Calculated properties

transition-state theory on rev-vdW-DF2//r²SCAN+rVV10 (no better than guessing on published processes) run on bare copper(111) versus amorphous SiO2, OH coverage 4.1 nm⁻², initial uptake of tetrakis(tert-butoxo)hafnium after the inhibitor bis(dimethylamino)dimethylsilane (100 Pa; a layer with a one-molecule gap in each cell wherever it stays), precursor gas at 10 Pa (remark: this method missed its lab check on sticking probabilities; first steps on ideal surfaces, not a film's selectivity; one patch of a glass that a learned potential made; the limits are for a further step that takes 1 s or no time; the slab has a lower form; this approach missed its lab check on selectivity; uptake on SiO2 may be too high) finished: lower bound on the uptake rate on Cu(111) relative to that on SiO2 at 250 °C, as log10 = -0.2, upper end of the range of log10(rate on Cu(111) / rate on SiO2) for uptake at 250 °C = 2.7